First-principles data

| compound | space group | case | functional | remark | result |
|---|---|---|---|---|---|
| dissociation of adsorbed AlHBr2 into adsorbed AlHBr and Br on Mo(110) | - | - | RPBE//rev-vdW-DF2 | this method puts whole depositions too far uphill; a bond is so stretched that an adsorbate may be little more than its pieces | reaction energy (each species adsorbed separately) -0.40 eV |
| amorphous InGaZnO4 of low density (5.24 g/cm³) | - | Zn atom (neighbours O at 1.96, 1.98 and 2.03 Å; nearest metal Ga at 2.77 Å; 1.81 Å from the defect) at an O vacancy (charge +1; the missing O was bonded to 1 Ga and 2 Zn; nearest metals Ga at 1.5 Å, Zn at 1.8 Å, Zn at 2.1 Å, Zn at 3.4 Å and Ga at 3.6 Å) | HSE06 on r2SCAN geometries | a learned potential made the glass; this form is never the stable one in HSE06 | net s spin on the atom (in its PAW sphere) 0.076 electrons; net p spin on the atom (in its PAW sphere) 0.056 electrons; net d spin on the atom (in its PAW sphere) 0.003 electrons |
| α-cristobalite SiO2(101) with 4.9 single silanols per nm² | - | F atom (bonded to Ge; accepting an H bond from O; one of 3 alike) of intact adsorbed GeF4, coverage 0.61 per nm² | PBEsol ΔSCF on r2SCAN+rVV10 geometries | its lab check passed, but had no case like this; at best metastable, as a reacted form is lower | core-level F 1s binding energy (from the vacuum level of the adsorbate-free surface, calibrated to one measured line) 692.07 eV |
| gas-phase reaction [InCl2(SMe)]2 → 2 InCl2(SMe) | - | - | CCSD(T)//PBE0-D3(BJ) | not checked against measurements | dissociation enthalpy at 298 K 173.6 kJ/mol |
| zinc-blende Ge0.5Si0.5 | - | selenium at the germanium position, ordered model, q = +2, n_def = 1×10²⁰ cm⁻³, without phonon-carrier scattering | r2SCAN + T-matrix and Boltzmann transport | this method missed its lab check on dopants that give free carriers; the real, disordered material conducts heat much less well | lattice thermal conductivity at 200 K 136 W/(m K); lattice thermal conductivity at 400 K 74.2 W/(m K); lattice thermal conductivity at 600 K 51.0 W/(m K) |
| clean (110) facet of W | - | reaction Hf(NO3)4 → HfN4O12* (with its ring open) at a full inhibitor layer of acetylacetone (enol) (bound by Hacac → C5H7O2* + ½ H2; 2.7 per nm²), less one molecule per cell,, 1.48 nm² periodic slab model | optB88-vdW//r2SCAN+rVV10 | not checked against measurements; its electronic state is in doubt; other bonds change too | reaction energy (from the separated reactants to the adsorbed products) -17.00 eV |
| cubic boron arsenide | - | sulfur at the arsenic position, charge state +1, free-carrier scattering neglected, defect concentration 1 × 10²⁰ cm⁻³ | HSE06 (partly with r2SCAN force constants) + T-matrix and Boltzmann transport | the same calculation in r2SCAN missed its lab check on dopants that give free carriers | lattice thermal conductivity at 300 K (with only the defect's mass change) 286 W/(m K); lattice thermal conductivity at 300 K (with only the defect's force-constant change) 652 W/(m K) |
| interstitial hydrogen near the SiO2-on-Si0.75Ge0.25(001) interface, Si0.75Ge0.25 strained to Si | - | 2.0 Å from interface 2 in a-SiO2, bonded to 1 O for q = +1 and to 1 H for q = -1 | HISS | one site in one model; a metastable level in HSE06; the defect moves or rebonds away from this site; the same calculation in HSE06 missed its lab check | transition level above valence band of Si0.75Ge0.25 (+1/0) 0.80 eV |
| chlorine transfer from adsorbed SiCl2N(CH3)2 to the Si-terminated TiSi(210) surface (b < c < a setting) to form adsorbed SiClN(CH3)2 | - | - | harmonic transition-state theory on rev-vdW-DF2 | this method missed its lab check on barriers | log10 of the forward rate constant in s⁻¹ (200 °C) 12.5; log10 of the forward rate constant in s⁻¹ (300 °C) 12.5; log10 of the forward rate constant in s⁻¹ (400 °C) 12.5; log10 of the backward rate constant in s⁻¹ (300 °C, per site at unit coverages) 10.6 |
| diamond cubic silicon | Fd-3m | interstitial hydrogen atom, M_tot = 1 μ_B at q = 0, M_tot = 0 μ_B at q = -1, metastable state at q = 0 | HISS | one charge is never the lowest (negative U); such values missed their lab check | vertical emission energy if radiative (electron capture at charge 0) 0.56 eV; vertical photoionization energy (electron release from charge -1) 0.89 eV; vertical emission energy if radiative (hole capture at charge -1) 0.53 eV; vertical photoionization energy (hole release from charge 0) 0.87 eV |
| R-stacked bilayer MoS2 sliding from the AbA BcB to the AbA CaC configuration | - | ε_xx = ε_yy = +2%, atomic planes listed from the bottom, A/B/C for anions and a/b/c for cations | optB86b-vdW | not checked against measurements; sensitive to the choice of valence shells | energy of a shear domain wall (Frenkel-Kontorova model) 0.907 eV/nm; energy of a tensile domain wall (Frenkel-Kontorova model) 1.472 eV/nm; width of a tensile domain wall (Frenkel-Kontorova model) 5.91 nm |
| CuAl2 (copper dialuminide) | I4/mcm | glide by [001] on the (110) slip plane, cut between adjacent atomic planes with a spacing of 1.35 Å | r²SCAN | not checked against measurements | unstable stacking fault energy (relaxed only along the normal) 649 mJ/m²; fraction of the slip at the energy's maximum (relaxed only along the normal) 0.33; greatest restoring stress (relaxed only along the normal) 6.19 GPa |
| monoclinic hafnium oxide | - | cadmium at the hafnium position, net magnetization 1 μB (q = -1), 0 μB (q = -2) | DD-r2SCAN | one charge is never the lowest (negative U); the host also self-traps holes; such values missed their lab check | vertical emission energy if radiative (hole capture at charge -2) 0.51 eV; vertical photoionization energy (hole release from charge -1) 2.92 eV |
| gas-phase reaction Rh(iPr-amd)(cod) → Rh(cod) + iPr-amd | - | cod: 1,5-cyclooctadiene, iPr-amd: N,N'-diisopropylacetamidinato | r2SCAN-D4//PBE0-D3(BJ) | not checked against measurements | bond dissociation enthalpy at 298 K 370.5 kJ/mol |
| the reaction CCH2CH2CCCH2CHC* + O* → CCH2CH2CCCHCHC* + OH* on Ru(0001) | - | - | harmonic transition-state theory on r2SCAN+rVV10//rev-vdW-DF2 | the same calculation in rev-vdW-DF2 missed its lab check on barriers | log10 of the forward rate constant in s⁻¹ (200 °C, per site at unit coverages) -4.1; log10 of the forward rate constant in s⁻¹ (300 °C, per site at unit coverages) -1.1; log10 of the forward rate constant in s⁻¹ (400 °C, per site at unit coverages) 1.0; log10 of the backward rate constant in s⁻¹ (300 °C, per site at unit coverages) 3.0 |
| NiI2 adsorbed on the Al/Ni termination of NiAl(110) | - | - | RPBE//rev-vdW-DF2 | the same calculation in rev-vdW-DF2 missed its lab check | adsorption energy (negative if bound) -2.28 eV; formation energy (against Ni(s), HI(g) and H2(g)) -1.88 eV |
| gas-phase dissociation Si(nPr)Cl⁻ → SiCl⁻ + nPr | - | - | ωB97M-V//ωB97X-D3(BJ) | not checked against measurements | dissociation energy at 0 K 2.74 eV |
| unsupported (010) nanosheet comprising 6 cationic layers of orthorhombic Pca21-ZrO2 | - | c-axis polarization, NH-for-O substitution on both sides of the slab (2 per side, cell area 27 Å²) | r2SCAN+rVV10 | not checked against measurements | mean bond length of NH2 bound to 2 cations (at the surface) 2.29 Å; mean Bader charge of NH2 bound to 2 cations (at the surface) -0.62 e; mean bond length of O bound to 2 cations (at the surface) 2.01 Å; mean Bader charge of O bound to 2 cations (at the surface) -1.28 e; mean bond length of O bound to 4 cations (at the surface) 2.22 Å; mean Bader charge of O bound to 4 cations (at the surface) -1.38 e |
| MgSiO3 in the amorphous state | - | reaction Si-O + HF → Si-F + H-O of one molecule with one Si-O bond, one representative site: d(Si–O) = 1.62 Å, attacked Si neighbors 4 O, leaving O neighbors 1 Si + 2 Mg, ∠Si–O–X = 98°, 130° from this bond | rev-vdW-DF2 on r2SCAN+rVV10 geometries | the same calculation in r2SCAN+rVV10 missed its lab check on reaction energies; a learned potential made the glass; other bonds change too; the search is unsure in glasses with a metal | reaction energy (from the free gas and the empty glass, negative if favourable) -0.05 eV |
| reaction Al(N(CH3)2)2(EtCp)* → Al(N(CH3)2)(EtCp)* + N(CH3)2* on Al-terminated RuAl(100) | - | - | RPBE//rev-vdW-DF2 | this method puts whole depositions too far uphill | reaction energy (each species adsorbed separately) 0.08 eV |
| amorphous ternary oxide containing gallium and zinc in a mole ratio of 1 to 5 | - | Ga atom (neighbours O at 1.83, 1.85 and 1.87 Å; nearest metal Zn at 2.68 Å; 1.53 Å from the defect) with the most spin in its sphere at an O vacancy (charge +1; the missing O was bonded to 1 Ga and 3 Zn; nearest metals Ga at 1.5 Å, Zn at 1.9 Å, Zn at 2.2 Å, Zn at 2.3 Å and Zn at 3.4 Å) | r²SCAN | not checked against measurements; a learned potential made the glass; this method's Ga and In couplings were 30 to 70% too small in two measured radicals; the isotropic part lacks core polarization; this form is never the stable one in HSE06 | isotropic ⁶⁹Ga hyperfine coupling 1025 MHz; principal ⁶⁹Ga hyperfine value (smallest in size) 957 MHz; principal ⁶⁹Ga hyperfine value (middle in size) 961 MHz; principal ⁶⁹Ga hyperfine value (largest in size) 1158 MHz |
| uncovered (111) face of copper | - | surface Cu atom (bonded to 9 Cu, and to I and Hf of the adsorbate; 0.1 Å above the adsorbate-free surface's top heavy atom; one of 3 alike) beside intact adsorbed HfI4, surface concentration Γ = 1.14 nm⁻² | r2SCAN on r2SCAN+rVV10 geometries | - | Bader charge of Cu (ground state) 0.04 e; Bader charge of Cu (with the core hole, counting its charge) 0.55 e; range of the initial-state Cu 2p3/2 shifts over the like atoms (highest less lowest) 0.08 eV |
| dissociation of adsorbed Ir(CH2CHCH2) into adsorbed Ir(CH2CHCH) and H on Ir(111) | - | - | RPBE//rev-vdW-DF2 | - | activation barrier from the adsorbed reactant 1.18 eV |
| zinc-blende ZnS(110), with one H2S for each top Zn, a third of them split into SH and H | - | Hf atom (in C6H18HfN3; bonded to 3 N, and to 2 S of the surface) of the adsorbed product of the step S-H* + Hf(NMe2)4 → S-Hf(NMe2)3* + HNMe2, coverage 0.82 per nm² | r2SCAN+rVV10 | the surface is metastable, as it has a lower form; the product may have lower forms | shortest bond length Hf-N 2.00 Å; longest bond length Hf-N 2.04 Å; shortest bond length Hf-S (to the surface) 2.68 Å; longest bond length Hf-S (to the surface) 2.72 Å; height above the adsorbate-free surface's top heavy atom 1.9 Å |